Calculated properties

Al5PAs2Sb2 (Imm2) by PET-OMat-S (machine-learned potential) → formation energy -0.35 eV per atom
TlCu₃S₂ (C2/m, no. 12) by PET-OMat-S (machine-learned potential) → formation energy -0.23 eV per atom; vs experiment: formation enthalpy = -145.8 kJ/mol (298 K, EMF)
3R delafossite YCuO₂ by GGA-PBEsol → formation energy -2.41 eV per atom
WMo₃Se₄Te₄ (P3m1, no. 156) by LDA → formation energy -0.47 eV per atom
LuSeF (Cmcm) by HSE (remark: doubtful: it includes the strain energy of another functional's geometry) → formation energy -3.01 eV per atom
ZnCdSi₂Ge₂O₁₀ (C2, no. 5) by GGA-PBEsol → formation energy -1.95 eV per atom
LaSc2Zn (P4mm) by N12 → formation energy -0.09 eV per atom
ScRhAgAu (Pmmm) by GGA-PBEsol → formation energy -0.59 eV per atom